| compound | space group | system | method | remark | result |
|---|---|---|---|---|---|
| La6PtSe3S2 | P-1 | neutral Pt-on-S antisite, 36-atom cell | vdW-DF-cx | - | density of states within about 0.4 eV of the Fermi level 0.655 states/eV per atom |
| LaCoIr | Imma | - | optB88-vdW | - | density of states within about 0.4 eV of the Fermi level 1.184 states/eV per atom |
| MgGa2Te4 | I-4 | - | TASK | - | computed widest gap near the Fermi level 2.390 eV; computed gap between filled and empty levels 2.390 eV |
| MgRh2Ni | I-4m2 | - | vdW-DF | doubtful: it includes the strain energy of another functional's geometry | formation energy -0.18 eV/atom |
| B19 TiAu | Pmma | (100) surface, 9.2 Å film | DFT (r2SCAN) | - | mean distance to the nearest neighbour 2.769 Å; distance between the film's outermost nuclei 6.986 Å; shortest distance between two atoms 2.766 Å |
| TiTa3Nb2C3 | P3m1 | neutral Ti vacancy, 36-atom supercell | hybrid DFT (HSE06) | - | density of states within about 0.4 eV of the Fermi level 0.302 states/eV per atom |
| MnAu5Cu2 | Pbam | neutral Mn vacancy, 32-atom supercell | DFT (r2SCAN) | - | density of states within about 0.4 eV of the Fermi level 0.294 states/eV per atom; spin polarisation near the Fermi level -7.94 %; net spin moment of the cell 13.49 μB; largest spin moment on one atom 4.321 μB |
| TiCu2Al | P2/m | neutral Al antisite on the Ti site, 36 atoms per supercell, pure elements as reference | DFT (PBEsol) | - | formation energy -0.58 eV |